DFT-PBEsol predicts that Cu2GaBiO6 (R3) has a C44 of 37.50 GPa, a ν_H of 0.367, an aggregate compressional wave velocity V_P of 5.098 km/s, a S-wave velocity of the polycrystalline material of 2.336 km/s and an elastic Debye temperature θ_D of 354.6 K.
MACE-MPA-0 (machine-learned potential) gives ZnFeMn2 (P4/mmm) a C44 of 110.7 GPa, a ν_H of 0.315, an aggregate compressional wave velocity V_P of 4.990 km/s, a S-wave velocity of the polycrystalline material of 2.594 km/s and an elastic Debye temperature θ_D of 371.0 K.